Formula  Symmetry  Functional  Mean distance between the Si site and its first-shell neighbors [angstrom]
Si3N2P2  Pm  PBE  1.963
HfSiO4  C2/m  PBEsol  1.877
PtNi3Si4  Pm  PBEsol  2.421
BaSi2O5  C2/m  PBEsol  1.900
Pt4Zn3Si3  P2/m  PBE  2.725
SiO2  C2/m  PBEsol  1.759